Simulation summary

compound  symmetry  case  theory  remark  IP [eV]
KNa2P  Pmmn  (100) surface, 14.7 Å film  GGA-PBEsol  -  3.20
Cs3 Se2 Te2  #2  (110) slab, 8.8 Å thick film  HSE  -  3.56
Se2 Te1  #5  ultrathin sheet, 1 ML  HISS  -  6.25
H1 N1 Sr1  #63  (010) slab, 12.6 Å thick film  HSE  -  2.80
Bi2 Cd1 K4  #166  (11-20) slab, 15.2 Å thick film  r²SCAN  -  3.12
Se8 Sn3 Te1  #166  ultrathin sheet, 1 ML  r²SCAN+D3(BJ)  -  5.75
Cd2HgTe3  -  (100) film, about 14 Å thick ({11-20} on the underlying hexagonal axes)  HISS  -  5.83
P1 Ru1 Se1  #14  (010) slab, 11.8 Å thick film  HSE  -  5.01
KLiS  P4/nmm  (100) surface, 8.5 Å film  GGA-PBEsol  -  3.95
O3 Sr1 Tc1  #12  (100) slab, 12.2 Å thick film  DFT-LDA  -  3.74
Li1 O1  #62  (001) slab, 6.2 Å thick film  HISS  -  5.60
Mg1 Se2 Zn1  #33  (110) slab, 10.7 Å thick film  GGA-PBEsol  -  5.70
rock-salt SrPo  -  (110) slab, 11.9 Å thick film  GGA-PBEsol  -  3.91
Bi1 In1 S1  -  tellurium atom occupying a sulfur lattice site in a sheet, 1-in-12 replacement  HSE  -  5.19
Br4 Cl2 Re1 Tl2  #12  (110) slab, 11.5 Å thick film  HSE  not the ground state  6.69
Cu2 Ga1 In1 Se2 Te2  #5  (100) slab, 11.8 Å thick film  HISS+SOC  -  5.51
Ga1 In3 Se4  #6  ultrathin sheet, 2 monolayers  r²SCAN+D3(BJ)  doubtful  5.98
Cr2 O8 Sr3  #5  (100) slab, 4.3 Å thick film  r²SCAN  -  3.12
Hf4 S10 Sn1  #12  ultrathin sheet, 2 monolayers  rev-vdW-DF2  -  6.61
La1 P2 Sb1  #8  (010) slab, 7.9 Å thick film  GGA-PBEsol  -  4.37
Al1 Se8 V4  #216  (001) slab, 10.1 Å thick film  r²SCAN  -  5.68
As1 Ga2 In2 N3  #8  (010) slab, 6.8 Å thick film  GGA-PBEsol  -  5.07
Cr1 O5 P1  -  ultrathin sheet  mBEEF  -  7.99
antiperovskite Sr$_{3}$GeO  #62  (001) slab, 3.5 Å thick film  PBEsol+D3  -  1.43
Ba3CrN3  P63/m  (0001) surface, 5.4 Å film  r²SCAN+rVV10  -  2.07
Cs2 Pd1 Te2  #71  (010) slab, 8.2 Å thick film  r²SCAN  -  3.92
ZrNbNO3  P21  (100) surface, 14.9 Å film  WC  -  6.72
BeZnS2  -  (010) film, about 7 Å thick ({110} on the underlying cubic axes), with Te for the outermost S  HSE  -  5.71
Cd1 Mg1 O6 Zn4  #12  (100) slab, 6.5 Å thick film  r²SCAN  -  5.55
O6 Sc1 Ta1 Zr1  #102  (100) slab, 9.6 Å thick film  HSE  -  8.78
double perovskite La$_{2}$ZnPtO$_{6}$  -  (010) slab, 8.6 Å thick film  GGA-PBEsol  -  5.13
Ga4 In2 Se1 Te5  -  ultrathin sheet  GGA-PBEsol  doubtful  5.09